AlInMg6 (space group P4/mmm, tetragonal); PET-OMAD-S (machine-learned potential); lowest zone-center optical phonon frequency (negative if imaginary): 89.88 cm^-1
NiRbCsH4 (space group I-4m2, tetragonal); PBEsol+DMFT; largest persistent d-electron local moment in the paramagnet: 0.032 μB; largest instantaneous d-shell magnetic moment: 0.870 μB
MnFe3PdNi3 (space group Imm2); OFR2; theoretical bandgap energy: 0.00 eV
Sr4Sb2O (space group I4mm); r2SCAN; θ_D from elastic constants: 258.1 K
LaAu5 (space group P6/mmm); PBEsol; elastic stiffness constant C33: 197.0 GPa; elastic stiffness constant C44: 24.48 GPa; polycrystalline Poisson's ratio ν (Hill average): 0.378; v_L (polycrystal): 3.429 km/s; transverse acoustic velocity v_T in polycrystalline form: 1.520 km/s; θ_D from elastic constants: 186.7 K
In2PdRh (space group Pm-3m, cubic); HSE06; theoretical bandgap energy: 0.00 eV
Al2GaIn3PN5 (space group Cm, monoclinic); HSE06; theoretical bandgap energy: 0.00 eV
La5P4Sb (space group Immm); PBEsol; density of states N(E) averaged over approximately E_F ± 0.2 eV: 0.157 states/eV per atom
CH7N7O4 (space group Pc, monoclinic), -1% biaxial strain in the (001) plane; r²SCAN+D4; theoretical direct band gap: 2.634 eV
ZnHg2Te3 (space group Immm, orthorhombic); PBEsol (remark: without LO-TO splitting); maximum zone-center phonon frequency (no LO-TO splitting): 132 cm^-1
Ti3WHfC5 (space group R3m, rhombohedral), at 2 GPa; MS0; density of states N(E) averaged over approximately E_F ± 0.2 eV: 0.201 states/eV per atom
Co6Rh3CuRu4 (space group Pm, monoclinic); SevenNet-l3i5 (machine-learned potential); cell volume per atom: 12.7 A^3/atom